First-principles data

According to hybrid DFT (HSE06), a native O interstitial in low quartz (silicon dioxide) (charge +1, spin 1/2, about C1 symmetry, nucleus: Si with 4 O at 1.60 to 1.63 Å, 4.03 Å from the atom with the most spin) has a Voronoi spin population of the atom of 0.000 electrons. According to PBEsol on HSE06 geometries, a Ru interstitial defect in diamond cubic elemental silicon [Fd-3m, #227] (charge -1, spin 1/2, about D2d symmetry, nucleus: Si with 4 Si at 2.31 to 2.35 Å, 4.75 Å from the atom with the most spin, mean of 4 alike) has a Voronoi spin population of the atom of 0.004 electrons. According to r2SCAN on HSE06 geometries, a carbon–silicon divacancy in 4H-carborundum [P6_3mc, #186] (4H polytype, charge +1, spin 3/2, on the hexagonal site of C and the hexagonal site of Si, about C3v symmetry, nucleus: Si with 3 C at 1.86 to 1.87 Å, 3.27 Å from the atom with the most spin, mean of 3 alike) (remark: a state with opposed spins is lower; not HSE06's ground state) has a Voronoi spin population of the atom of 0.013 electrons. According to hybrid DFT (HSE06), Al on Hf's site next to N on O's site in monoclinic HfO2 [P21/c] (charge +1, spin 1/2, on the O site with 3 Hf at a mean 2.08 Å, about C1 symmetry, nucleus: Hf with 6 O at 2.06 to 2.24 Å and 1 N at 2.14 Å, 2.14 Å from the atom with the most spin) (remark: this charge is never the stable one) has a Voronoi spin population of the atom of -0.009 electrons, a p-orbital spin population in the atom's PAW sphere of -0.001 electrons and a d-projected spin magnetization within the atom's PAW sphere of -0.011 electrons. According to DD-PBE0 on HSE06 geometries, a complex of a Si antisite on the N site and a H interstitial defect in β-trisilicon tetranitride (charge +1, spin 1/2, on the N site with 3 Si at a mean 1.74 Å, about Cs symmetry, nucleus: Si with 3 N at 1.72 to 1.75 Å and 1 Si at 2.19 Å, 2.19 Å from the atom with the most spin, mean of 2 alike) (remark: this charge is never the stable one) has a Voronoi spin population of the atom of 0.032 electrons.